Calculated properties

amorphous HfO2 with 6.7×10¹⁴ OH/cm², HfI4 adsorbed on a full inhibitor layer of (dimethylamino)trimethylsilane (bound by SiMe3(NMe2) + H* → SiC3H9* + C2H7N; 2.5 per nm²), less one molecule per cell,, 1.19 nm² supercell
functional: transition-state theory on optB88-vdW//r²SCAN+rVV10
remark: not checked against measurements; it binds more strongly between the inhibitors; one patch of a glass that a learned potential made; with estimated vibrations
150 °C rate constant for desorption as the intact molecule, as log10(k/s⁻¹): 3.0
250 °C rate constant for desorption as the intact molecule, as log10(k/s⁻¹): 6.0
350 °C rate constant for desorption as the intact molecule, as log10(k/s⁻¹): 8.0

clean (100)-oriented TiN surface, H2 adsorbed on a full inhibitor layer of 1-hexyne (bound by BuCCH → C6H9* + ½ H2; 5.6 per nm²), 1.78 nm² supercell
functional: transition-state theory on rev-vdW-DF2//r²SCAN+rVV10
remark: r2SCAN+rVV10 missed its lab check on layers' densities and losses; may be too slow, as its settled product isn't used
Arrhenius activation energy for molecular desorption (250 °C): 0.18 eV
150 °C rate constant for desorption as the intact molecule, as log10(k/s⁻¹): 12.6
250 °C rate constant for desorption as the intact molecule, as log10(k/s⁻¹): 13.0

dried amorphous SiO2, with strained, exposed Si and 1.4 free OH per nm², bis(ethylcyclopentadienyl)ruthenium adsorbed on a full inhibitor layer of butanethiol (bound by BuSH → C4H9S* + H*; 0.7 per nm²), 1.45 nm² cell
functional: r²SCAN+rVV10
remark: not checked against measurements; one patch of a glass that a learned potential made; the slab has a lower form
energy of molecular adsorption, with negative values meaning bound: -0.98 eV

pristine Cu(111), reaction [C6H6N]* + TiBr4 → Br* + [C6H6N]TiBr3 at a full inhibitor layer of aniline (bound by aniline → C6H6N* + ½ H2; 5.4 per nm²), 1.48 nm² surface unit cell, gas-phase pressure of 10 Pa
functional: transition-state theory on r²SCAN+rVV10
remark: not checked against measurements; a lower path may exist; from a constrained structure, not a true saddle; the final products' energy is unknown; with estimated vibrations
log10(r_net / s⁻¹) per site at 250 °C, competing reactions neglected: -55.9
log10(r_net / s⁻¹) per site at 400 °C, competing reactions neglected: -43.5
log10(r_net / s⁻¹) per site at 550 °C, competing reactions neglected: -35.6

ruthenium (0001) surface with an ordered (2×2) oxygen adlayer in hcp hollows at 1/4 monolayer coverage, reaction Ru(tmm)(CO)3 → Ru(tmm)(CO)2* + CO* (Ru(tmm)(CO)3 = tricarbonyl(trimethylenemethane)ruthenium) at a full inhibitor layer of aniline (bound by aniline → C6H6N* + ½ H2; 4.0 per nm²), less one molecule per cell,, 1.76 nm² supercell
functional: rev-vdW-DF2//r²SCAN+rVV10
remark: not checked against measurements; a higher saddle may lie on the way; from a constrained structure, not a true saddle; the top may be a constrained point on the way into the layer
ETS − E(separated reactants): -0.17 eV
ΔE‡ shift of the TS level by the inhibitor (inhibited − uninhibited, best site on each): 2.20 eV

pristine W(110), reaction [C6H5N]H* + Mo(NtBu)2(NMe2)2 → [C6H5N]Mo(NtBu)2(NMe2)* + HNMe2 (Mo(NtBu)2(NMe2)2 = bis(tert-butylimido)bis(dimethylamido)molybdenum) at a full inhibitor layer of aniline (bound by aniline → C6H6N* + ½ H2; 2.7 per nm²), 1.48 nm² surface unit cell, gas-phase pressure of 10 Pa
functional: transition-state theory on rev-vdW-DF2//r²SCAN+rVV10
remark: not checked against measurements; from a constrained structure, not a true saddle; with estimated vibrations
kB T² d ln k/dT for the reaction from the adsorbed state at 250 °C: 1.21 eV
log k (base 10, k in s⁻¹) for the surface reaction from the adsorbed state at 250 °C: -2.3
log10 of the reverse rate constant in s⁻¹ at 250 °C: -0.5
lg of the reactive collision probability at the surface at 250 °C: -14.4